* the reaction SiBr2* → SiBr* + Br* on Si-terminated ZrSi2(021) (axes c < a < b): rev-vdW-DF2 length of the breaking Si-Br bond in the transition state 2.55 angstrom, abs(ν_imag) at the TS, rigid slab 16 1/cm, q_ads(TS), net Bader charge -0.48 e, ZPE correction to Ea,fwd -0.01 eV